We ran hybrid DFT (HSE06) on W2TaZrSi2 (Fmm2) and found that its density of states N(E) averaged over approximately EF ± 0.2 eV is 0.583 states/eV per atom, its GH is 110.5 GPa, its VRH Young's modulus is 286.2 GPa, its Hill-averaged Poisson ratio is 0.295, its aggregate compressional wave velocity VP is 5.563 km s⁻¹ and its vt (polycrystal) is 3.002 km s⁻¹.
We ran DFT-PBEsol on Hf2ZnGa (Amm2) and found that its formation energy per atom is -0.38 eV atom⁻¹.
We ran DFT-PBEsol on CdK2O2 (I4/mmm) and found that its εs is 6.8.
When HfY2MgO6 (R-3) is calculated with MACE-MPA-0 (machine-learned potential), the formation energy per atom is -3.45 eV atom⁻¹.